First-principles data

## Mo [Im3̄m], freestanding 1.18 nm (111) film, 13-monolayer film, J ∥ [12̄1], 300 K
PBEsol + non-self-consistent spin-orbit coupling on rescaled r2SCAN geometries results
remark: not checked against measurements
G_ball/W: 7.67 G₀/nm
ballistic conductance per unit area: 0.506 ×10¹⁵ S/m²
ballistic conductance per unit area normalised by its bulk value: 0.400
σ/σ_bulk in the constant relaxation time approximation with τ = τ_bulk: 0.141